compound  symmetry  functional  result
Li4 Np3 Se8 Y1  R-3m  r2SCAN  magnetisation 0.36 T
Co1 Ge1 Rh1  P4/nmm  r2SCAN  magnetisation 0.50 T; spin polarisation at Fermi level -42 %
Al1 Gd3 Ni8  P63/mmc  r2SCAN  magnetisation 1.38 T; spin polarisation at Fermi level 47 %
Cl5 H1 Pu1  C2/c  r²SCAN+rVV10  magnetisation 0.26 T